Computed values

HSE06 gives an Au_{i} center in luzonite Ga3AlAs4 (P-43m, no. 215) (atomically ordered alloy) an Au–Ga nearest-neighbour bond length for charge +1 of 2.52 angstrom and an Au–As nearest-neighbour bond length for charge -1 of 2.42 angstrom.